First-principles data

formula	symmetry	system	method	remark	result
hexagonal W2MoCrN4	P-6m2	neutral C in an interstitial position (C(i)), 32-site supercell	optB88-vdW	-	DOS near EF (about ±0.4 eV) 0.520 states/eV per atom
D022 TaPd3	I4/mmm	-	HSE06	-	DOS near EF (about ±0.4 eV) 0.266 states/eV per atom
trigonal GaGeSb	P-3m1	neutral antisite Sb on the Ge sublattice (SbGe), 24-site supercell	HSE12	-	DOS near EF (about ±0.4 eV) 0.142 states/eV per atom
Sc5In2Al	I4/mmm	neutral In vacancy, 32-atom cell	LDA	-	DOS near EF (about ±0.4 eV) 1.272 states/eV per atom
hexagonal SrZnSn	P63/mmc	Zn-site Al (AlZn), 1 out of 8	vdW-DF2	-	DOS near EF (about ±0.4 eV) 0.354 states/eV per atom
Mg4Pt2Ag5Pd	Cm	-	HSE06	-	DOS near EF (about ±0.4 eV) 0.271 states/eV per atom
MAX-phase V2GaC	-	-	HSE06	-	DOS near EF (about ±0.4 eV) 0.405 states/eV per atom
trigonal HfCuZn	P31m	Cu-site Cd (CdCu) (next to 6 Hf and 3 Zn), 1 out of 9	AM05	-	DOS near EF (about ±0.4 eV) 0.611 states/eV per atom
tetragonal Hf5Fe2Au	I4/mcm	-	LAK	-	DOS near EF (about ±0.4 eV) 0.762 states/eV per atom
MoFe4Pt	F-43m	neutral Fe-on-Pt antisite, 24-atom cell	r2SCAN	doubtful	DOS near EF (about ±0.4 eV) 0.751 states/eV per atom; spin polarization P close to the Fermi level -29.56 %; M_tot per cell 36.65 μB; maximum atom-resolved spin moment 3.103 μB
MgLa2Cu4Si3	C222	Al substituting for Si (5-fold site), 1 in 9	N12	-	DOS near EF (about ±0.4 eV) 0.482 states/eV per atom
D024 TiPd3	P63/mmc	Pd-site Au (AuPd) (site 1 of 2), 1 out of 36	r2SCAN	-	DOS near EF (about ±0.4 eV) 0.513 states/eV per atom
Ta3WCu4Al4	Cm	Ti substituting for Ta (next to 7 Al, 5 Cu, 1 Ta and 3 W), 1 in 9	HSE06	-	DOS near EF (about ±0.4 eV) 0.300 states/eV per atom
HfNbZn2	P4/mmm	-	PBEsol	-	DOS near EF (about ±0.4 eV) 0.644 states/eV per atom
trigonal Hf4S2Se5Te	P3m1	neutral S vacancy (VS) (site 1 of 2), 48-site supercell	HSE06+D3(BJ)	-	DOS near EF (about ±0.4 eV) 0.162 states/eV per atom
Nb2Se3	-	Nb-site Sb (SbNb) (site 1 of 2) in a sheet, 1 out of 14	PBEsol	-	DOS near EF (about ±0.4 eV) 0.430 states/eV per atom
tetragonal Li2WPd9	P4/mmm	-	r2SCAN+SOC	-	DOS near EF (about ±0.4 eV) 0.758 states/eV per atom
monoclinic Ba3Mg2Al7	C2/m	-	PBEsol	-	DOS near EF (about ±0.4 eV) 0.445 states/eV per atom
Heusler LiNi2Ge	Fm-3m	-	LDA	-	DOS near EF (about ±0.4 eV) 0.586 states/eV per atom
monoclinic In3SbTe2	C2/m	-	PBEsol+D3	-	DOS near EF (about ±0.4 eV) 0.303 states/eV per atom
monoclinic La2Ru2CGe2	C2/m	C-site S (SC), 1 out of 4	rev-vdW-DF2	-	DOS near EF (about ±0.4 eV) 0.533 states/eV per atom
tetragonal ZrScCo4Al2	P4/mmm	-	WC	-	DOS near EF (about ±0.4 eV) 0.626 states/eV per atom; spin polarization P close to the Fermi level 11.79 %; maximum atom-resolved spin moment 0.346 μB
cubic RuCu3Al8	Pm-3m	Al-site Si (SiAl), 1 out of 32	r2SCAN	-	DOS near EF (about ±0.4 eV) 0.368 states/eV per atom
cubic TaMo15	Pm-3m	neutral Mo vacancy (VMo) (site 3 of 4), 32-site supercell	r2SCAN	-	DOS near EF (about ±0.4 eV) 0.576 states/eV per atom